{"formula": "TON-type SiO2 with 3 S bridges", "xc": "The DFT code (rVV10)", "refractive index n": 1.540, "static dielectric constant": 4.09, "density (calc.) [g/cm³]": 2.02}
{"formula": "ScNbO₄", "sg": "No. 88", "xc": "r2SCAN, of the electrons alone, at long wavelengths", "index of refraction": 2.307, "birefringence Δn": 0.121}